First-principles data

At the HSE06 on r2SCAN geometries level, an O atom (bonded to 2 In, 1 Ga and 1 Zn; 2.70 Å from the defect) at an O vacancy holding one H (charge -1; as H on metal; the missing O was bonded to 1 In and 2 Ga; nearest metals Ga at 1.6 Å, Ga at 1.8 Å, In at 2.3 Å, Zn at 3.2 Å and Zn at 3.2 Å) in amorphous InGaZnO4 of low density (4.75 g/cm³) (remark: such values missed their lab check; a learned potential made the glass; metals trap two of the electrons, and in HSE06 such forms are almost never as stable as charge +1) shows a C_Q(¹⁷O) of 4.13 MHz.